Simulation summary

Pt3Mo in Pm-3m
functional: LDA
remark: doubtful
volume: 15 Å3/atom

ZnMg3CsPAs2 in Pmm2
functional: PBEsol
volume: 25 Å3/atom

Pb3ZnS4 in C2/m
functional: HSE06
remark: doubtful: it relaxed to a cell whose proportions differ from the given one's by over 8%
K0: 25 GPa

Mo2Nb3TaC3 in P3m1
functional: r2SCAN
300 K lattice-scattering resistivity in the basal plane: 25.25 μΩ-cm
phonon-limited electrical resistivity ρc at room temperature: 23.34 μΩ-cm
dimensionless electron–phonon coupling λel-ph: 0.374
electronic mean free path ℓ at room temperature: 7.059 nm